We ran PBEsol ΔSCF on r2SCAN+rVV10 geometries on a C atom (in C3H9Al; bonded to 3 H and Al; C-Al 2.03 Å) of the adsorbed product of the step O-SiMe3* + Al2Me6 → O-Al2Me5* + SiMe4 (earlier: SiMe3(NMe2) binds at O-H and loses NMe2 as HNMe2) on hydroxylated α-cristobalite SiO2(101) (single silanols, 4.9 OH/nm²) (surface coverage 0.61 nm⁻²) (remark: not checked against measurements; the product may have lower forms) and found that its core-level C 1s binding-energy shift (relative to C bonded to 3 H and Al in gaseous Al2Me6) is 0.40 eV.